First-principles data

r2SCAN on HSE06 geometries gives Cd at the Ga position neighboring In at the Ga position (Cd_Ga–In_Ga) in wurtzite GaN (P6_3mc) (charge 0, spin 1/2, about Cs symmetry, nucleus: Ga with 4 N at 1.89 to 1.95 Å, 3.91 Å from the atom with the most spin, mean of 2 alike) (remark: the isotropic part lacks core polarization; in a test radical the isotropic part was over 25% off the all-electron value) an isotropic ⁶⁹Ga hyperfine coupling a of -32.9 MHz and an axial ⁶⁹Ga hyperfine coupling b (A∥ = a + 2b) of -0.85 MHz.